First-principles data

r2SCAN+rVV10 run on PdBi2/monolayer WSe2 finished: work of adhesion W_adh for rigid separation = 0.344 J m-2, vertical separation d_z at the interface = 3.57 Å, work function Φ of the contact = 3.82 eV, vacuum-level shift ΔE_vac upon sheet adsorption = 0.231 eV